Compound & Symmetry & experimental value & Theory & Result \\
\hline
CaB6 & Pm-3m & density = 2.43 g/cm³ (288 K) & r²SCAN & density 2.46 g/cm³; energy above competing phases -144 meV/atom; cohesive energy 6.08 eV/atom; states at Fermi level 0.01 per eV per atom \\
HfNiAs & Pnma & - & r²SCAN & density 11.56 g/cm³; energy above competing phases 23 meV/atom; cohesive energy 5.47 eV/atom; states at Fermi level 0.44 per eV per atom \\
Ag$_{2}$GeS$_{3}$ & No. 36 & density = 4.828 g/cm³ (orthorhombic, calculated from lattice parameters, X-ray) & r²SCAN & density 4.76 g/cm³; energy above competing phases 5 meV/atom; cohesive energy 3.36 eV/atom \\
GaIrMg$_{2}$ & No. 225 & - & r²SCAN & density 8.14 g/cm³; energy above competing phases 247 meV/atom; cohesive energy 3.61 eV/atom; states at Fermi level 0.35 per eV per atom \\